{"formula": "β-Si3N4", "sg": "P63/m", "case": "Tc on Si's site, charge +2, spin 1/2, about Cs symmetry, nucleus: N with 2 Si at 1.78 to 1.81 Å and 1 Tc at 1.82 Å, 1.82 Å from the atom with the most spin, mean of 2 alike", "xc": "HSE06", "isotropic ¹⁴N hyperfine coupling a [MHz]": -3.97, "axial ¹⁴N hyperfine coupling b (A∥ = a + 2b) [MHz]": 1.98, "quadrupole coupling eQVzz/h of ¹⁴N [MHz]": 0.85, "field-gradient asymmetry η": 0.40, "net spin on the atom (in its Voronoi cell) [electrons]": 0.005, "net s spin on the atom (in its PAW sphere) [electrons]": -0.002}
{"formula": "α-gallium mononitride", "case": "Be(Ga)-Al(Ga) complex, charge 0, spin 1/2, about Cs symmetry, nucleus: N with 1 Al at 1.90 Å and 3 Ga at 1.96 Å, 2.91 Å from the atom with the most spin", "xc": "DD-PBE0 on HSE06 geometries", "isotropic ¹⁴N hyperfine coupling a [MHz]": 3.80, "axial ¹⁴N hyperfine coupling b (A∥ = a + 2b) [MHz]": 2.51, "quadrupole coupling eQVzz/h of ¹⁴N [MHz]": -0.73, "net spin on the atom (in its Voronoi cell) [electrons]": 0.043}